Simulation summary

[DFT-PBE] Li4Au2GaPb (R3m), In substituting for Pb, 1 in 4: cell length a = 4.540 Å, unit cell dimension c = 22.70 Å, average bond length at the dopant site (14 nearest neighbors) = 3.012 Å, ΔV_atom/V_atom = -1.075 %
[DFT (LDA)] In2SbI (P6_3mc), two-dimensional structure, 3 layers thick (remark: doubtful): IP = 4.4 eV
[MACE-MPA-0 (machine-learned potential)] body-centered tetragonal ZnO, (110) slab, 5.9 Å thick: surface energy γ = 0.8 J m-2
[DFT-PBEsol] SnTiPb2O6 (I4mm): cell length a = 5.657 Å, unit cell dimension c = 8.085 Å
[DFT-PBE] ordered Ba0.25Sr0.75Pb (Cm): average distance d_avg from Ba to the 9 nearest atoms = 3.762 Å, average distance d_avg from Sr to the 9 nearest atoms = 3.726 Å
[DFT (r2SCAN)] CrNaSe2 (R-3m), (11-20) slab, 5.6 Å thick: max. atomic spin moment ms = 3.146 μ_B
[PBE+D3(BJ)] MoWS3Se (P3m1), neutral W on the Mo site, 24-atom supercell, elemental reference states: E_f = 0.2 eV
[WC] Fe3Pd (Cmmm), (010) surface, 8.4 Å film: workfunction = 4.5 eV
[DFT (r2SCAN)] ZnBeO2 (I-42d), neutral vacant Zn site, 32-atom supercell: net spin magnetization integrated over the cell = 2 μ_B, max. atomic spin moment ms = 0.411 μ_B
[PW91] β-SbO2, (001) slab, 3.9 Å thick: workfunction = 5.9 eV
[DFT-PBE] NbScBa2O6 (P4/mmm): volume = 14 Å^3/atom
[DFT-PBEsol] rock-salt ScN (Fm-3m), (110) slab, 6.3 Å thick: surface energy γ = 2.7 J m-2
[DFT (r2SCAN)] ordered Sc0.8Al0.2N (Immm), (010) slab, 4.4 Å thick: surface energy γ = 1.2 J m-2
[PBE+D3] CaN2 (I4/mmm): computed band gap = 0.0 eV
[PBE+D3(BJ)] CdPbTe2 (R3m): volume = 37 Å^3/atom
[PET-OMAD-S (machine-learned potential)] ordered PbS0.5Se0.5 (R-3m), (11-20) slab, 8.6 Å thick: surface energy γ = 0.3 J m-2
[DFT-PBEsol] SnCdPSb (R3m): cell length a = 4.351 Å, unit cell dimension c = 21.44 Å
[HSE06@PBE] MgZnSiGeO6 (R3): computed largest Eg near the Fermi energy = 5.223 eV, computed electronic gap between occupied and empty levels = 5.223 eV
[rev-vdW-DF2] Sc2AuGaTe5 (P3m1), neutral Au interstitial, 36-atom cell: density of electronic states g(E) within roughly 0.4 eV on either side of the Fermi level = 0.342 states/eV per atom
[DFT-PBEsol] Ti2CO (R-3m): volume = 10 Å^3/atom
[DFT-PBE] Hf5Si3N (P6_3/mcm), Zr substituting for Hf (8-fold site), 1/20 substitution: cell length a = 7.827 Å, unit cell dimension c = 5.553 Å, average bond length at the dopant site (8 nearest neighbors) = 2.767 Å, ΔV_atom/V_atom = 0.194 %
[vdW-DF] WTa (Cmmm), (100) slab, 11.3 Å thick: density of electronic states g(E) within roughly 0.2 eV on either side of the Fermi level = 1.119 states/eV per atom
[DFT-PBEsol] Al4Cu (Immm), (001) slab, 21.1 Å thick: workfunction = 4.0 eV
[DFT-PBEsol] Na2CuF4 (P21/c), neutral F vacancy (3-fold site), 28-atom cell: maximum displacement of a host atom from its unrelaxed position = 0.489 Å